* cubic nickel silicide (Ni<sub>3</sub>Si) (Pm-3m, no. 221), Nb atom occupying a Ni lattice site (Nb<sub>Ni</sub>): optB86b-vdW on r2SCAN geometries (remark: not checked against measurements) Nb impurity formation energy, referenced to bulk Nb and bulk Ni 1.12 eV
* hexagonal vanadium aluminum carbide (V<sub>2</sub>AlC) (P6<sub>3</sub>/mmc, no. 194), In atom occupying an Al lattice site (In<sub>Al</sub>): PBEsol on r2SCAN geometries (remark: not checked against measurements) In impurity formation energy, referenced to bulk In and bulk Al 0.74 eV
* a-La<sub>2</sub>Si<sub>2</sub>O<sub>7</sub>, one Ar atom, at the minimum-energy site of one simulation cell, centre 1.57 Å from the closest atom of the guest-free glass, closest contact Ar···O = 3.03 Å: r2SCAN on r2SCAN+rVV10 geometries (remark: not checked against measurements; a learned potential made the glass; bonds of the glass change) incorporation energy relative to the isolated gas species (negative if bound) 0.83 eV
* orthorhombic molybdenum nitride (MoN) (Pnma, no. 62), bound C–vacancy pair, with the vacancy on the Mo site,, C with 1 N in its first shell, host N relaxed away from lattice positions, Mo vacancy formation included, chemical potentials from diamond and elemental Mo: r2SCAN+rVV10 on rescaled r2SCAN geometries (remark: not checked against measurements; the defect's cell may have distorted, which slightly raises its energy) energy of solution ΔE<sub>sol</sub> (ZPE not included) 3.70 eV
* cubic intermetallic RuTi (Pm-3m, no. 221), bound Cl–vacancy pair, with the vacancy on the Ti site,, Cl with 8 Ru and 5 Ti neighbors, incl. vacancy formation, μ_Cl from HCl with H<sub>2</sub> released, μ_Ti from pure Ti: r2SCAN+rVV10 on rescaled r2SCAN geometries (remark: not checked against measurements) energy of solution ΔE<sub>sol</sub> (ZPE not included) 5.54 eV, ZPE-corrected solution energy (ZPE from r2SCAN) 5.53 eV
* an extra Ir atom in amorphous La2Si2O7, charge 0, mean over cells' lowest sites: r2SCAN (remark: not checked against measurements; a learned potential made the glass) heat of solution relative to bulk Ir 3.25 eV, solution energy relative to an isolated Ir atom -3.85 eV
* orthorhombic rhodium silicide (RhSi) (Pnma, no. 62), Os atom occupying a Rh lattice site (Os<sub>Rh</sub>), rich limits from the elemental reference phases or the onset of spontaneous vacancy formation, neglecting secondary compound phases: r2SCAN (remark: not checked against measurements) heat of solution of bulk osmium at the Rh-rich limit 1.01 eV, heat of solution of bulk osmium at the Si-rich limit -0.68 eV
* hexagonal tantalum silicide (TaSi<sub>2</sub>) (P6<sub>2</sub>22, no. 180), Sc atom occupying a Ta lattice site (Sc<sub>Ta</sub>), rich limits from the elemental reference phases or the onset of spontaneous vacancy formation, neglecting secondary compound phases: PBEsol on r2SCAN geometries (remark: not checked against measurements) heat of solution of bulk scandium at the Ta-rich limit 0.09 eV, heat of solution of bulk scandium at the Si-rich limit -1.66 eV
* hexagonal hafnium boride (HfB<sub>2</sub>) (P6/mmm, no. 191), Mo atom occupying a Hf lattice site (Mo<sub>Hf</sub>), rich limits from the elemental reference phases or the onset of spontaneous vacancy formation, neglecting secondary compound phases: r2SCAN (remark: not checked against measurements; may not be converged with the cell's size) heat of solution of bulk molybdenum at the Hf-rich limit 2.56 eV, heat of solution of bulk molybdenum at the B-rich limit -0.65 eV
* added K atom in a-TaB<sub>2</sub>, optimized from starting points in the largest free-volume pockets, avg. over sites: r2SCAN (remark: not checked against measurements; a learned potential made the glass) heat of solution relative to bulk K 5.22 eV
* added Hf atom in a-HfO<sub>2</sub>, charge +4, Fermi level at the gap centre, ⟨lowest-energy site⟩ averaged over the simulation cells: PBEsol on r2SCAN geometries (remark: not checked against measurements; a learned potential made the glass; the glass settled further in some cells) heat of solution relative to bulk Hf -4.36 eV, solution energy relative to an isolated Hf atom -11.42 eV
* a-InGaZnO<sub>4</sub>, one Kr atom, at the minimum-energy site of one simulation cell, centre 2.27 Å from the closest atom of the guest-free glass, closest contact Kr···Zn = 2.65 Å: PBE0-D3(BJ) on r2SCAN+rVV10 geometries (remark: not checked against measurements; a learned potential made the glass; bonds of the glass change) incorporation energy relative to the isolated gas species (negative if bound) 1.74 eV
* an extra Ag atom in amorphous silicon oxycarbide with 9% C and no H, charge 0, mean over cells' lowest sites: r2SCAN (remark: not checked against measurements; the glass is a bond-switching model) heat of solution relative to bulk Ag 2.55 eV, solution energy relative to an isolated Ag atom -0.33 eV
* orthorhombic titanium silicide (TiSi) (Pnma, no. 62), bound P–vacancy pair, with the vacancy on the Ti site,, P coordinated by 2 Si and 6 Ti, one Si displaced from its own site onto the Ti sublattice, vacancy formation energy included, P supplied by PH<sub>3</sub> with H<sub>2</sub> released, removed Ti referenced to elemental Ti: r2SCAN (remark: not checked against measurements) energy of solution ΔE<sub>sol</sub> (ZPE not included) 3.68 eV, solution energy E<sub>sol</sub> including zero-point energy 3.49 eV
* cubic nickel silicide (NiSi<sub>2</sub>) (Fm-3m, no. 225), Os atom occupying a Ni lattice site (Os<sub>Ni</sub>): r2SCAN (remark: not checked against measurements) Os impurity formation energy, referenced to bulk Os and bulk Ni -0.34 eV
* Ni2Al3 (P-3m1), Mn on Al's site, the lowest of the inequivalent sites: RPBE on r2SCAN geometries (remark: not checked against measurements) Mn impurity formation energy, referenced to bulk Mn and bulk Al 1.22 eV
* orthorhombic iridium silicide (IrSi) (Pnma, no. 62), Nb atom occupying an Ir lattice site (Nb<sub>Ir</sub>): PBEsol on r2SCAN geometries (remark: not checked against measurements) Nb impurity formation energy, referenced to bulk Nb and bulk Ir 0.84 eV
* a-Sc<sub>2</sub>O<sub>3</sub>, one Ne atom, at the minimum-energy site of one simulation cell, centre 1.94 Å from the closest atom of the guest-free glass, closest contact Ne···O = 2.42 Å: rev-vdW-DF2 on r2SCAN+rVV10 geometries (remark: not checked against measurements; a learned potential made the glass; bonds of the glass change) incorporation energy relative to the isolated gas species (negative if bound) 0.93 eV
* tetragonal tungsten silicide (WSi<sub>2</sub>) (I4/mmm, no. 139), Zr atom occupying a Si lattice site (Zr<sub>Si</sub>): RPBE on r2SCAN geometries (remark: not checked against measurements; may not be converged with the cell's size) Zr impurity formation energy, referenced to bulk Zr and bulk Si 2.20 eV
* Hf (P63/mmc), interstitial Fe: r2SCAN (remark: not checked against measurements) dissolution energy of Fe, referenced to bulk Fe 2.09 eV
* WN (Pm-3m), interstitial O, most stable site, O takes a site of N and pushes that atom out, O next to 4 W, host N displaced off the lattice sites, O taken from H2O with release of H2: PBEsol on rescaled r2SCAN geometries (remark: not checked against measurements; the lowest interstitial has a host atom off its site, which may take a high barrier to reach; in the undisturbed crystal it would dissolve less, bind to vacancies much more strongly and perhaps move faster) energy of solution ΔE<sub>sol</sub> (ZPE not included) 0.71 eV, ZPE-corrected solution energy (ZPE from r2SCAN) 0.50 eV
* RuSi (Pm-3m), Nb on Si's site, rich limits set by the pure elements or spontaneous vacancies, ignoring other compounds: r2SCAN (remark: not checked against measurements; may not be converged with the cell's size) heat of solution of bulk niobium at the Ru-rich limit 0.65 eV, heat of solution of bulk niobium at the Si-rich limit 0.92 eV
* added In atom in a-HfO<sub>2</sub>, in the 0 charge state, mean over the most stable site of each cell: r2SCAN (remark: not checked against measurements; a learned potential made the glass; charge or spin leaves the guest in some cells) heat of solution relative to bulk In 2.51 eV, solution energy relative to an isolated In atom 0.11 eV
* IrO2 (P42/mnm), interstitial Li: optB86b-vdW on r2SCAN geometries (remark: not checked against measurements) dissolution energy of Li, referenced to bulk Li -1.29 eV
* tetragonal intermetallic NbAl<sub>3</sub> (I4/mmm, no. 139), Ni atom occupying an Al lattice site (Ni<sub>Al</sub>), lowest-energy inequivalent site, rich limits bounded by the elemental phases or spontaneous vacancy formation, competing compounds not considered: PBEsol on r2SCAN geometries (remark: not checked against measurements) heat of solution of bulk nickel at the Nb-rich limit -0.19 eV, heat of solution of bulk nickel at the Al-rich limit 0.37 eV
* Mo3Al (Pm-3n), Nb on Mo's site, rich limits set by the pure elements or spontaneous vacancies, ignoring other compounds: optB86b-vdW on r2SCAN geometries (remark: not checked against measurements) heat of solution of bulk niobium at the Mo-rich limit -0.15 eV, heat of solution of bulk niobium at the Al-rich limit -0.45 eV
* trigonal tantalum nitride (Ta<sub>2</sub>N) (P-31m, no. 162), bound P–vacancy pair, with the vacancy on the Ta site,, P at Ta vacancy, 5 Ta and 1 N neighbours, host N displaced off lattice sites, vacancy formation included, P from PH<sub>3</sub> releasing H<sub>2</sub>, elemental Ta reference: RPBE on rescaled r2SCAN geometries (remark: not checked against measurements) energy of solution ΔE<sub>sol</sub> (ZPE not included) 2.41 eV, ZPE-corrected solution energy (ZPE from r2SCAN) 2.25 eV
* Nb4N3 (I4/mmm), Mn on Nb's site, the lowest of the inequivalent sites, rich limits set by the pure elements or spontaneous vacancies, ignoring other compounds: RPBE on r2SCAN geometries (remark: not checked against measurements) heat of solution of bulk manganese at the Nb-rich limit 1.43 eV, heat of solution of bulk manganese at the N-rich limit 0.06 eV
* orthorhombic molybdenum carbide (Mo<sub>2</sub>C) (Pbcn, no. 60), bound Cl–vacancy pair, with the vacancy on the Mo site,, Cl in V_Mo (3 Mo, 4 C nearby), displaced host C, solution energy with vacancy formation, μ_Cl from Cl<sub>2</sub>(g), μ_Mo = elemental Mo: PBEsol on rescaled r2SCAN geometries (remark: not checked against measurements) energy of solution ΔE<sub>sol</sub> (ZPE not included) 3.56 eV, ZPE-corrected solution energy (ZPE from r2SCAN) 3.60 eV
* trigonal niobium nitride (Nb<sub>2</sub>N) (P-31m, no. 162), Na atom occupying a Nb lattice site (Na<sub>Nb</sub>), rich limits from the elemental reference phases or the onset of spontaneous vacancy formation, neglecting secondary compound phases: r2SCAN (remark: not checked against measurements) heat of solution of bulk sodium at the Nb-rich limit 2.50 eV, heat of solution of bulk sodium at the N-rich limit 0.92 eV
* IrAl (Pm-3m), Pd on Al's site: r2SCAN (remark: not checked against measurements; the ideal crystal is unstable in this method; may not be converged with the cell's size) Pd impurity formation energy, referenced to bulk Pd and bulk Al 2.22 eV
* cubic intermetallic PtAl<sub>2</sub> (Fm-3m, no. 225), Rh atom occupying a Pt lattice site (Rh<sub>Pt</sub>), rich limits from the elemental reference phases or the onset of spontaneous vacancy formation, neglecting secondary compound phases: optB86b-vdW on r2SCAN geometries (remark: not checked against measurements) heat of solution of bulk rhodium at the Pt-rich limit 0.71 eV, heat of solution of bulk rhodium at the Al-rich limit -1.95 eV